Computed values

Q: What does PBEsol give for Ge diffusion along the Σ5 (310)[001] symmetric tilt grain boundary in fcc Au (remark: the same calculation in r2SCAN missed its lab check; may depend on the cell's width)?
A: The Ge interstitial(cy) migration barrier along [001] is 0.40 eV and the Ge interstitial(cy) migration barrier along [1-30] is 0.70 eV.